{"compound": "Nb2Mo3Se10", "space_group": "No. 8", "system": "2 GPa", "method": "r²SCAN+D3(BJ)", "mean atomic volume [Å^3/atom]": 20.1}